1. monoclinic ZrO2 [P2_1/c, no. 14], N–Al complex (N(O)–Al(Zr)), charge +3, spin 1/2, on the O site with 3 Zr at a mean 2.09 Å, about C1 symmetry, nucleus: O with 1 Al at 1.84 Å and 3 Zr at 2.21 to 2.28 Å, 2.63 Å from the atom with the most spin: DD-PBE0 on HSE06 geometries ¹⁷O isotropic hyperfine coupling constant -2.65 MHz, anisotropic part b of the ¹⁷O hyperfine interaction (A∥ = a_iso + 2b) -2.21 MHz, integrated spin magnetization in the atom's Voronoi volume 0.012 electrons
2. ordered Hf0.5Zr0.5O2 [Pc, no. 7], Y–W complex (Y(Zr)–W(Hf)), polar orthorhombic phase, Hf and Zr in alternate (001) planes, charge -1, spin 1, about C1 symmetry, nucleus: O with 1 W at 2.05 Å, 1 Hf at 2.14 Å and 1 Zr at 2.16 Å, 2.05 Å from the atom with the most spin: HSE ¹⁷O principal hyperfine coupling constant (smallest in magnitude) -1.16 MHz, intermediate-magnitude principal value of the ¹⁷O hyperfine tensor 1.20 MHz, oxygen-17 hyperfine interaction tensor eigenvalue farthest from zero 6.89 MHz, core contribution to the ¹⁷O Fermi contact term 1.65 MHz
3. monoclinic HfO2 [P2_1/c, no. 14], W–Ca complex (W(Hf)–Ca(Hf)), defect charge of 0: r²SCAN (remark: such values missed their lab check, which had only other elements) initial-state ΔBE(Hf 4f) vs. defect-free crystal (single atom at r = 4.4 Å from defect center) -0.10 eV, initial-state ΔBE(Hf 4f) vs. defect-free crystal (single atom at r = 4.5 Å from defect center) -0.23 eV
4. Zn_Hf defect near the interface between amorphous HfO2 and the amorphous InGa3Zn2O8 beneath it, a-HfO2 side, 5.6 Å from interface 2, site with 7 O nearest neighbors: r²SCAN (remark: one site in one model; a metastable level in HSE06; the glass itself may hold the carrier; involves a charge at which the stack's own anions bond to each other; not converged with the cell's size; the same calculation in HSE06 missed its lab check) ε(+2/+1) − E_VBM, a-InGa3Zn2O8 0.13 eV
5. Ru(0001)-p(2×2)-O (θ = 1/4, hcp sites), surface Ru atom (bonded to 9 Ru, and to I of the adsorbate; 1.2 Å below the adsorbate-free surface's top heavy atom; one of 3 alike) beside intact adsorbed SiI4, adsorbate coverage of 0.99 per nm²: r2SCAN+rVV10 (remark: at best metastable, as a reacted form is lower) shortest Ru–Ru bond 2.59 Å, longest Ru–Ru bond 2.73 Å, ruthenium–iodine bond distance to the adsorbate 2.76 Å
6. hydroxylated (101) face of α-cristobalite SiO2 with 4.9 OH nm⁻² present as single silanols, band of the O-H stretch of OH bonded to Si (one mode per cell) at the reacting site after the step Ru(chd)(CO)3 → Ru(chd)(CO)2* + CO (chd = 1,3-cyclohexadiene), computational cell 1.6 nm² in area: rev-vdW-DF2 (remark: such values missed their lab check in r2SCAN+rVV10; the product may have lower forms) harmonic normal-mode frequency 3688 cm⁻¹
7. 4H-SiC [P6_3mc, no. 186], B–Al complex (B(Si)–Al(Si)), 4H polytype, charge 0, on the Si site with 4 C at 1.88 to 1.89 Å and the Si site with 4 C at 1.89 to 1.90 Å, atom: B with 3 C at 1.60 to 1.66 Å, part of the defect: r2SCAN ΔSCF (remark: such values missed their lab check, which had only other elements) initial-state B 1s binding-energy shift with respect to the B_Si defect with charge -1 0.63 eV
8. N on O's site with added H near the interface of amorphous Al2O3 on amorphous In3GaZn2O8, 0.1 Å into the amorphous In3GaZn2O8 from interface 1: HSE (remark: one site in one model; this method missed its lab check) Fermi contact coupling of 14N at the atom carrying the most spin, charge state +1 34.5 MHz
9. TaP [I41md], free-standing 0.57 nm thick (001) film, 4 atomic layers, unlike faces with the top one Ta-terminated, with 9 F atoms/nm² adsorbed in an ordered layer on the top face, 300 K, current along the more conductive in-plane <100> axis: PBEsol on rescaled r2SCAN geometries (remark: not checked against measurements) width-normalized ballistic conductance at ΔEF = -0.2 eV 6.45 G₀/nm, width-normalized ballistic conductance at ΔEF = -0.1 eV 5.85 G₀/nm, width-normalized ballistic conductance at ΔEF = +0.1 eV 5.93 G₀/nm, width-normalized ballistic conductance at ΔEF = +0.2 eV 4.93 G₀/nm
10. zinc-blende AlAs [F-43m], Si on Al's site next to Te on As's site, charge 0, C3v symmetry, local vibrational mode: the 3rd highest of 3, in a phonon gap: r²SCAN (remark: its lab check passed, but had no case like this) harmonic vibrational frequency shift on substituting ³⁰Si for the defect's ²⁸Si -4.8 cm⁻¹
11. adsorbate-free GaP(110), reaction NH3(g) → NH2* + H* (dissociative adsorption; NH2 goes to the Ga atom and H to the P atom) at two bonded surface atoms (bare Ga and bare P), simulation box cross-sectional area: 1.25 nm2: r2SCAN+rVV10 (remark: charges from the smooth valence density) q_Bader of the atoms that came from the gas, at the transition state -0.32 e, Σq_Bader over the gas-derived atoms, products adsorbed -0.94 e
12. Si on S's site in free-standing monolayer GaS: rev-vdW-DF2 stable defect charge q (EF = midgap) 0.00 e
13. amorphous mixed oxide of indium, gallium and zinc in the atomic proportions 1:4:1, Ga atom (bonded to 5 O; 3.58 Å from the defect) at an O vacancy with one H 2.6 Å away (charge -1; as H on metal; the missing O was bonded to 1 In and 2 Ga; the metals nearest to the vacant site are Ga at 1.4 Å, In at 1.9 Å, Ga at 2.1 Å, Zn at 3.1 Å and Ga at 3.4 Å): r²SCAN (remark: such values missed their lab check; a learned potential made the glass; metals trap two of the electrons, and in HSE06 such forms are almost never as stable as charge +1) C_Q(⁷¹Ga) -27.2 MHz, EFG tensor asymmetry 0.68
14. Nb [Im-3m], Sn migration by the vacancy mechanism, path: the lowest for long-range travel, on Nb's site, paired with a vacancy of Nb: GGA-PBEsol (remark: a rival form or path lies close; an unconfirmed saddle; this method missed its lab check) lowest principal value of the elastic dipole difference, saddle point minus orientation-averaged ground state (positive = expansive) -3.3 eV, middle eigenvalue of ΔP = P_saddle − ⟨P_ground state⟩, with ⟨ ⟩ the average over orientations (positive for lattice expansion) 1.6 eV, ΔP_max, largest principal elastic dipole of the transition state after subtracting the orientation-averaged ground-state dipole (positive for dilatation of the crystal) 3.5 eV
15. amorphous Ta2O5 with 4.7 OH per nm², surface O atom (bonded to 2 H and Ta; donating an H bond to Cl; 2.0 Å below the adsorbate-free surface's top heavy atom) beside the adsorbed product of the step O-H* + TaCl5 → O-TaCl4* + HCl, coverage 0.79 per nm²: r2SCAN+rVV10 (remark: one small patch, and a learned potential made the glass; the surface is metastable, as it has a lower form; the product may have lower forms) min. O-H bond distance 0.97 Å, d_max(O–H) 0.98 Å, r(O-Ta) 2.27 Å, H···Cl distance as donor D in D–H···Cl 2.20 Å
16. amorphous Al2O3 between W(110) electrodes, W atom (bonded to 9 W at 2.68 to 3.21 Å and 1 Al at 2.78 Å; in the electrode's outer plane) in a stack: r2SCAN ΔSCF (remark: atoms' shifts narrowly missed their lab check; one small model of the interface; the stack has a lower, rebuilt form) W 4f7/2 CEBE (zero at EF, scale calibrated to one measured line) 30.82 eV, ΔEB(W 4f) relative to the mean line inside the electrode -0.28 eV
17. bimolecular gas-phase exchange Ta(CH3)2F3 + Al(CH3)3 → Ta(CH3)3F2 + Al(CH3)2F: ωB97X-D3(BJ) length of the newly formed Al–F bond in the second product 1.67 Å, Mayer bond order of the new Al-F bond in the second product 1.06, Al Hirshfeld charge (product 2) 0.65 e
18. the aqueous cleavage of the Si-N bond of Si(OH)3-NHSiF3 (a cluster model of silicon nitride) by OH⁻, 3 further explicit waters, etchant at 1 mol/L, associative path: ωB97M-V/SMD//B3LYP-D4 (remark: this method missed its lab check; no saddle was found, so a constrained structure stands in for it) electronic energy of the second transition state (Si–N bond breaking) with respect to the isolated reactants -45.7 kJ/mol
19. amorphous In-Ga oxide (In:Ga = 1:2), O atom (bonded to 3 Ga; 2.84 Å from the defect) at an O vacancy (charge +2; the missing O was bonded to 3 Ga; nearest metals Ga at 1.9 Å, Ga at 2.1 Å, Ga at 2.4 Å, Ga at 3.1 Å and In at 3.3 Å): r²SCAN (remark: not checked against measurements; a learned potential made the glass; without the cell's charged background, about 0.2 eV higher per unit of positive charge; with the core hole its sign may differ) ΔEB(O 1s, initial state) with respect to the pristine-film O average 0.53 eV, O 1s binding energy shift without final-state effects, relative to the same atom in the absence of the defect 0.30 eV
20. amorphous In-Zn oxide (In:Zn = 1:2), In atom (bonded to 5 O at 2.08 to 2.30 Å), defect-free, quenched sample 4: HSE06 on r2SCAN geometries (remark: such values missed their lab check, which had only other elements; a learned potential made the glass) quadrupole coupling constant C_Q of ¹¹⁵In -158 MHz
21. clean RuAl(110), ordered monolayer of the phosphonic acid C10H6F17O3P (R-PO(OH)2 → RPO3H* + ½ H2, R = 1H,1H,2H,2H-perfluorodecyl), 2.66 molecules/nm², 1 per cell: rev-vdW-DF2 (remark: r2SCAN+rVV10's magnetism here may be an artefact) number of gauche dihedrals in the tail chains 0 per cell, average number of bonds to the surface 2 per molecule, average length of the bonds between the molecule's oxygen and surface aluminum 1.91 Å
22. bare Co(0001), C atom (bonded to H and 2 C, and to Co of the surface; one of 2 alike) of intact adsorbed Mo(C6H6)2, coverage 1.19 per nm²: RPBE ΔSCF on r2SCAN+rVV10 geometries (remark: its lab check passed, but had no case like this; partly dissociated, with a bond stretched by over 18%) BE(C 1s) relative to the Fermi edge with single-line experimental calibration 283.80 eV
23. amorphous Ga-Zn oxide (Ga:Zn = 1:2), O atom (bonded to 1 Ga and 3 Zn; 3.15 Å from the defect) (the higher in coupling of 2 such) at an O vacancy (charge 0; the missing O was bonded to 1 Ga and 3 Zn; nearest metals Zn at 1.4 Å, Zn at 1.8 Å, Zn at 1.8 Å, Ga at 3.2 Å and Zn at 3.2 Å): HSE06 on r2SCAN geometries (remark: such values missed their lab check; a learned potential made the glass; includes a lasting rearrangement of the glass) ¹⁷O quadrupole coupling constant (C_Q) -2.58 MHz
24. sinoite (Si2N2O), P–Al complex (P(Si)–Al(Si)), charge -1, spin 1/2, about C1 symmetry, nucleus: Al with 1 O at 1.78 Å and 3 N at 1.82 to 1.84 Å, part of the defect, 2.9 Å from the atom with the most spin: HSE (remark: this charge is never the stable one) ²⁷Al CQ 6.07 MHz, asymmetry parameter of the electric-field-gradient (EFG) tensor 0.19, integrated spin magnetization in the atom's Voronoi volume 0.002 electrons, Ns↑ − Ns↓ in the atom's PAW sphere -0.001 electrons, atomic p spin population ρp (PAW sphere) -0.002 electrons
25. cubic PtAl2 [Fm-3m, no. 225], Ar trapped at a vacancy of Al, Ar coordinated by 4 Pt and 6 Al: r2SCAN+rVV10 on rescaled r2SCAN geometries (remark: not checked against measurements; the lowest interstitial has a host atom off its site, which may take a high barrier to reach; in the undisturbed crystal it would dissolve less, bind to vacancies much more strongly and perhaps move faster) interstitial Ar–vacancy binding energy without zero-point correction (positive = attractive) 1.21 eV, zero-point-corrected vacancy binding energy E_bind of interstitial Ar (ZPE from r2SCAN, positive when binding is favorable) 1.20 eV
26. loss of one H atom from adsorbed H2O to the Mo(321) surface, leaving OH* and H*, at a fluorine precoverage of 10.8 atoms per nm², slab area 1.11 × 10⁻¹⁴ cm² per cell: RPBE//rev-vdW-DF2 (remark: not checked against measurements) energy change of the surface reaction, each species adsorbed on its own -0.48 eV
27. adsorbed methanol (MeOH) on the bare (110) facet of GaSb, undissociated, 0.63 molecules/nm²: RPBE-D3//r2SCAN+rVV10 (remark: the same calculation in r2SCAN+rVV10 missed its lab check) adsorption energy (negative if bound) -0.64 eV
28. hydroxylated α-Al2O3 (0001) with a bridging OH density of 15.3 nm⁻², reaction O-H* + Cu(hfac)(vtms) → O-Cu(vtms)* + Hhfac (first ligand exchange; vtms = vinyltrimethylsilane), simulation box cross-sectional area: 1.37 nm2: HSE06-D3(BJ)//r2SCAN+rVV10 (remark: r2SCAN+rVV10 missed its lab check on barriers; a higher saddle may lie on the way; no saddle was found) Ea (from the adsorbed state) 2.14 eV, overall barrier height including desorption, max(Ej − Ei) over all states i and later states j 2.14 eV
29. In at the Σ11 (332)[1-10] symmetric tilt grain boundary in fcc Cu, one solute atom per 1.20 nm²: GGA-PBEsol (remark: only its sign in r2SCAN was checked against measurements) effect of solute on work of separation, per solute atom, Rice-Wang (positive = cohesion-enhancing, negative = embrittling), without solute rearrangement to other surface sites -0.50 eV
30. amorphous mixed oxide of indium, gallium and zinc in the atomic proportions 1:1:4, O atom (bonded to 1 Ga and 3 Zn; to 1 Ga and 2 Zn without the defect; 2.41 Å from the defect) at an O vacancy with one H 3.4 Å away (charge -1; as H on metal; the missing O was bonded to 1 Ga and 2 Zn; the metals nearest to the vacant site are Zn at 1.6 Å, Zn at 1.7 Å, Zn at 2.1 Å, Zn at 2.2 Å and Zn at 3.3 Å): LAK on r2SCAN geometries (remark: such values missed their lab check; a learned potential made the glass; it may ionize in a larger cell; metals trap two of the electrons, and in HSE06 such forms are almost never as stable as charge +1; includes a lasting rearrangement of the glass) ¹⁷O quadrupole coupling constant (C_Q) 1.94 MHz
31. w-Al0.67Sc0.33N(0001) capacitor (Pt(111) electrodes, shorted, V = 0), 8 cation planes thick, ordered alloy with zigzag chains of the rarer cation, fcc Pt strained to fit the film, abrupt single-domain model, polarized from bottom to top, with one added N atom in the top electrode, one per 55 Å², neutral cell, planes counted from the interface that the polarization points away from: r2SCAN+rVV10 (remark: not checked against measurements) mean cation Bader charge q_Bader in cation plane 7 2.23 e, mean cation Bader charge q_Bader in cation plane 8 2.19 e
32. reaction 3/2 ScCp2Cl(g) + 11/2 SiH2I2(g) → ScSi(s) + 1/2 ScCl3(g) + 2 SiHI3(g) + 5/2 SiI2(g) + 15/2 C2H2(g) + 9/2 H2(g): rev-vdW-DF2 (remark: this method missed its lab check, putting depositions too far uphill) electronic energy of reaction 21.30 eV, Gibbs reaction energy at 200 °C, all gases at 1 bar each 13.11 eV, Gibbs reaction energy at 300 °C, all gases at 1 bar each 11.60 eV, Gibbs reaction energy at 400 °C, all gases at 1 bar each 10.07 eV